## (100)-oriented Si<sub>0.5</sub>Ge<sub>0.5</sub> with a bare surface (tilted dimers, p(2×2) superstructure), surface Si atom (bonded to Si and 2 Ge, and to Cl of the adsorbate; 0.6 Å below the adsorbate-free surface's top heavy atom) beside intact adsorbed AlMe2Cl, coverage 0.82 × 10¹⁴ cm⁻²
PBEsol ΔSCF on r²SCAN+rVV10 geometries results
remark: its lab check passed, but had no case like this; one random arrangement of the alloy; at best metastable, as a reacted form is lower
BE(Si 2p3/2) relative to E<sub>vac</sub> of the surface prior to adsorption (single-line experimental calibration): 104.87 eV
Si 2p3/2 core-level shift with respect to the substrate line: 0.58 eV

## near-interface O vacancy in a-Al<sub>2</sub>O<sub>3</sub>/β-Ga<sub>2</sub>O<sub>3</sub>(-201), d = 3.4 Å from interface 1 into a-Al<sub>2</sub>O<sub>3</sub>, local coordination 3 × Al
TASK results
remark: one site in one model; a lower structure may be missing; the same calculation in HSE06 missed its lab check
(+2/0) charge transition level above the VBM of β-Ga<sub>2</sub>O<sub>3</sub>: 3.57 eV

## transfer of a (CH<sub>3</sub>)<sub>3</sub>CN ligand from adsorbed Mo((CH<sub>3</sub>)<sub>3</sub>CN)2(N(CH<sub>3</sub>)<sub>2</sub>)2 to the Mo(110) surface, giving Mo((CH<sub>3</sub>)<sub>3</sub>CN)(N(CH<sub>3</sub>)<sub>2</sub>)2* + (CH<sub>3</sub>)<sub>3</sub>CN*, with 11.4 Si atoms per nm² already adsorbed, lateral cell area: 1.75 nm²
harmonic transition-state theory on rev-vdW-DF2 results
remark: this method missed its lab check on clean surfaces' barriers; the surface itself rearranges; may be too fast, as any rise to the separated fragments isn't counted
log10(k<sub>1</sub>/s⁻¹), forward step, T = 200 °C: 4.2
log10(k<sub>1</sub>/s⁻¹), forward step, T = 300 °C: 5.8
log10(k<sub>1</sub>/s⁻¹), forward step, T = 400 °C: 6.9
reactive sticking coefficient at 300 °C (log10): 0.0

## gaseous c-C3H6, name: cyclopropane
binary-encounter-Bethe (BEB) theory on G0W0 levels//ωB97X-D3(BJ) results
remark: not checked against measurements
k<sub>ion</sub> (Maxwellian electrons, k<sub>BT</sub> = 2 eV): 1.5e-16 m³/s
k<sub>ion</sub> (Maxwellian electrons, k<sub>BT</sub> = 3 eV): 1.4e-15 m³/s
k<sub>ion</sub> (Maxwellian electrons, k<sub>BT</sub> = 5 eV): 1e-14 m³/s
k<sub>ion</sub> (Maxwellian electrons, k<sub>BT</sub> = 10 eV): 5.5e-14 m³/s

## c-In<sub>2</sub>O<sub>3</sub>, defect pair of substitutional molybdenum on the indium site and substitutional aluminum on the indium site (MoIn–AlIn), charge +3, on the In site with 6 O at 2.18 Å and the In site with 6 O at 2.13 to 2.23 Å, atom: O with 1 Mo at 1.82 Å and 2 In at 2.36 to 2.39 Å, 1.8 Å from the defect
r2SCAN meta-GGA results
ground-state q<sub>Bader</sub>(O): -1.11 e
defect-induced change in the Bader charge on oxygen: 0.18 e

## Si3N4 on the polar faces of Al0.25Ga0.75N, Al atom (bonded to 4 N at 1.87 to 1.93 Å; 2.0 Å from the defect's centre; 3.1 Å into the Al0.25Ga0.75N from the interface at the N face (000-1) of Al0.25Ga0.75N) at interstitial H (charge +1; 5.1 Å into the Al0.25Ga0.75N from the interface at the N face (000-1) of Al0.25Ga0.75N) in a stack
HSE06 ΔSCF results
remark: atoms' shifts narrowly missed their lab check; one small model of the interface; the frozen core made Al's shifts 12% off in test molecules
ΔBE (Al 2p, same atom, with defect minus without): 0.44 eV

## amorphous InGaZnO_x (In/Ga/Zn molar ratio 2/3/1), O atom (of a hydroxyl; neighbours In at 2.15 Å (which has 6 O), In at 2.24 Å (6 O), In at 2.39 Å (5 O); H at 0.981 Å; 0.98 Å from the defect) at interstitial H (charge +1; as a hydroxyl; nearest metals Ga at 2.6 Å, In at 2.6 Å, Ga at 2.7 Å, In at 2.8 Å and In at 3.0 Å)
r²SCAN with a full core hole results
remark: such values missed their lab check; a learned potential made the glass
ΔE<sub>onset</sub> (O K-edge XAS, relative to the same atom without the defect): 2.25 eV
O K-edge XANES centroid shift (same atom, with defect minus without): 1.04 eV

## Ti_2/TiO<sub>2</sub>(110) (rutile, clean surface), minimum-energy configuration found, non-reacted with the surface
r²SCAN+rVV10 results
remark: this method missed its lab check; rests on an intact structure that is metastable against reacting with the surface; depends on the slab's thickness
excess energy per atom relative to the bulk metal: -0.15 eV
average binding energy per atom of the supported cluster, free-atom reference (positive = bound): 5.02 eV

## antipolar orthorhombic (Pbca) HfO2 with Gd on 12.5% of the cation sites and compensating vacancies on 3.12% of the O sites, clamped to the polar phase's (111) plane at -2% biaxial strain, in its own lowest orientation, one quasi-random Hf28Gd4O62 cell
r²SCAN+rVV10 results
cell volume normalised by the number of cation sites: 33.31 Å^3
in-plane film stress, averaged over the two in-plane directions (tensile > 0): -6.6 GPa

## amorphous InGaZnO_x (In/Ga/Zn molar ratio 1/4/1), Ga atom (bonded to 4 O at 1.82 to 1.88 Å) (the higher in coupling of 2 such), quenched structure 5, no defects
r²SCAN with semicore states results
remark: such values missed their lab check; a learned potential made the glass
⁷¹Ga quadrupole coupling constant (C_Q): 12.0 MHz

## wurtzite AlN, defect pair of a nitrogen vacancy and substitutional zirconium on the aluminum site (VN–ZrAl), charge +1, spin 1/2, about Cs symmetry, nucleus: Al with 3 N at 1.86 to 1.90 Å, 3.04 Å from the atom with the most spin, mean of 2 alike
DD-PBE0 on HSE06 geometries results
²⁷Al nuclear quadrupole coupling constant (NQCC): 10.2 MHz
Voronoi spin population of the atom: 0.053 electrons

## hydrogen adatom on hydrogen-precovered ruthenium (0001) (11.8 × 10¹⁴ preadsorbed atoms/cm²), lateral cell area: 1.02 nm²
rev-vdW-DF2 results
remark: this method missed its lab check on clean surfaces
formation energy referenced to gas-phase H<sub>2</sub>: -0.52 eV
weakening of adsorption relative to the clean surface (positive if weaker): 0.10 eV